Compound & Theory & Result \\
\hline
antimonene/MoSi$_{2}$N$_{4}$ van der Waals heterostructure & HSE06 with r²SCAN's spin-orbit shift & computed lower sheet's gap 2.40 eV; computed upper sheet's gap 1.47 eV \\
SiO$_{2}$(100) [I$\bar{4}$2d]/GaF$_{3}$(10$\bar{1}$4) stack & r²SCAN+rVV10 with HSE06 band edges & valence offset (film less substrate) 2.11 eV; conduction offset (film less substrate) 2.17 eV \\